Formula  Space group  Method  Remark  Hole eff. mass (directional harmonic avg.) [m0]
CH₈N₄O₄S  P1̄  HSE06+D3(BJ)  doubtful  4.297